Calculated properties

At the DFT (LDA) level, Mn$_{4}$GaC$_{2}$As (space group P$\bar{6}$m2, hexagonal) (pressurized to 3 GPa) shows a net spin moment of 0.79 μ_B/atom.
At the DFT-PBEsol level, MgCo$_{2}$ (space group Fd$\bar{3}$m, cubic) (parallel (FM) spin order) shows a net spin moment of 0.92 μ_B/atom.
At the DFT-PBEsol level, AuMnS$_{2}$ (space group C2/c, monoclinic) (cell parameters taken from AuCoS$_{2}$) shows a net spin moment of 0.50 μ_B/atom.
At the TASK level, Mn2SbN (space group P-6m2) (remark: not the ground state) shows a net spin moment of 2.35 μ_B/atom.
At the r2SCAN-L level, TiIn$_{2}$AlO$_{6}$ (space group R3, rhombohedral) (ε$_{biax}$ = +1% in the (0001) plane) shows a net spin moment of 0.09 μ_B/atom.
According to DFT (r2SCAN), GdCoPb$_{5}$ (space group P4/mmm, tetragonal) has a net spin moment of 1.20 μ_B/atom.
According to optPBE-vdW, CaCo2P2 (space group I4/mmm) has a net spin moment of 0.23 μ_B/atom.
At the hybrid DFT (HSE06) level, SrMnNiGe2 (space group C2) shows a net spin moment of 0.90 μ_B/atom.
According to DFT-PBEsol, Fe14AlPb (space group Cmmm) (on the lattice of Fe14AlGe) has a net spin moment of 1.74 μ_B/atom.
According to r2SCAN+D3(BJ), SnV$_{2}$S$_{5}$Te (space group P3m1, trigonal) (ε$_{biax}$ = +1.5% in the (0001) plane) has a net spin moment of 0.22 μ_B/atom.
According to DFT-PBEsol, cobalt(II) oxide (space group P6$_{3}$mc, hexagonal) (remark: not the ground state; doubtful) has a net spin moment of 0.56 μ_B/atom.
At the BEEF-vdW level, ZrNbMn$_{2}$ (space group I4$_{1}$/amd, tetragonal) (collinear AFM, moments changing sign from one (110) plane to the next) shows a net spin moment of 0.00 μ_B/atom.
According to SCAN+rVV10, Zr4Co3NiSi4 (space group I-42m) (+1.5% biaxial strain in the (001) plane) has a net spin moment of 0.25 μ_B/atom.
At the PBEsol+SOC level, Mn$_{3}$GeSn$_{2}$ (space group P6/mmm, hexagonal) (ferromagnetically ordered) shows a net spin moment of 1.14 μ_B/atom.
At the optB88-vdW level, TiMnTe$_{4}$ (space group C2/m, monoclinic) (pressurized to 6 GPa) shows a net spin moment of 0.51 μ_B/atom.
According to AM05, La$_{6}$FeBi$_{2}$ (space group P$\bar{6}$2m, hexagonal) has a net spin moment of 0.07 μ_B/atom.
At the DFT (r2SCAN) level, ZrCr$_{2}$MnO$_{8}$ (space group Cm, monoclinic) shows a net spin moment of 0.58 μ_B/atom.
According to DFT-PBEsol, trirutile copper(II) tantalate (uniaxially strained by -4.5% along [110], zero transverse strain) has a net spin moment of 0.11 μ_B/atom.
According to hybrid DFT (HSE06), NiTa2Cl12 (space group P-1) (-3.6% uniaxial strain along [100], other dimensions held) has a net spin moment of 0.13 μ_B/atom.
At the hybrid DFT (HSE06) level, Na$_{2}$MnF$_{6}$ (space group C2/m, monoclinic) (cell parameters taken from Ag$_{2}$MnF$_{6}$) shows a net spin moment of 0.33 μ_B/atom.
According to vdW-DF2, MnN2Se2 (space group P-3m1) (+1.5% biaxial strain in the (0001) plane) has a net spin moment of 0.58 μ_B/atom.
At the DFT (r2SCAN) level, Hf$_{5}$MoCo$_{4}$ (space group P4/mmm, tetragonal) shows a net spin moment of 0.33 μ_B/atom.
At the PBE0 level, RbFeGaF6 (space group P312) shows a net spin moment of 0.44 μ_B/atom.
According to HSE06+D3(BJ), Hf$_{2}$VSe$_{4}$Te$_{2}$ (space group C2/m, monoclinic) has a net spin moment of 0.18 μ_B/atom.